Calculated properties

HSE run on RbAgGe2 (P4/mmm) finished: computed minimum direct energy gap = 1.247 eV
EAM (force field) run on omega-molybdenum (remark: doubtful: it relaxed to a cell whose proportions differ from the given one's by over 8%; without LO-TO splitting) finished: highest optical phonon frequency at Γ = 228 cm^-1